DFT results

PBE run on MoCoSi(110) surface (F-43m), 3.9-Å-thick slab finished: E_surf = 2.1 J m-2